First-principles data

Within HSE06, Si on Hf's site next to W on Hf's site in monoclinic HfO2 (P21/c) (charge -1, spin 1/2, about C1 symmetry, nucleus: O with 2 Hf at 2.03 to 2.09 Å and 1 W at 2.09 Å, 2.09 Å from the atom with the most spin) (remark: may be spin-contaminated) is found to have an isotropic ¹⁷O hyperfine coupling a of 4.55 MHz, an axial ¹⁷O hyperfine coupling b (A∥ = a + 2b) of -5.28 MHz, a quadrupole coupling eQVzz/h of ¹⁷O of -2.40 MHz, a field-gradient asymmetry η of 0.40, a net spin on the atom (in its Voronoi cell) of 0.078 electrons and a net s spin on the atom (in its PAW sphere) of -0.001 electrons. Within r2SCAN on HSE06 geometries, a Pb atom occupying a Zr lattice site in monoclinic ZrO2 (P2_1/c) (charge +1, spin 1/2, about C1 symmetry, nucleus: O with 3 Zr at 2.12 to 2.17 Å and 1 O at 2.31 Å, 2.31 Å from the atom with the most spin) (remark: in a test radical the isotropic part was over 25% off the all-electron value) is found to have an isotropic ¹⁷O hyperfine coupling a of -69.6 MHz and an axial ¹⁷O hyperfine coupling b (A∥ = a + 2b) of -60.7 MHz.